Simulation summary

Q: What does rev-vdW-DF2 give for Ni/Si-terminated NiSi(010) with one Ni atom 1.6 Å below the surface replaced by Zn (b < a < c setting) (remark: metastable, as a structure with a displaced host atom lies lower)?
A: The Zn height above the topmost atoms of the clean surface is -1.48 Å, the shift of Zn from its lattice site is 0.19 Å, the Zn–Si nearest-neighbour distance is 2.42 Å, the Zn–Ni nearest-neighbour distance is 2.51 Å, the Bader charge on Zn is 0.06 e and the largest shift in a host atom's position is 0.35 Å.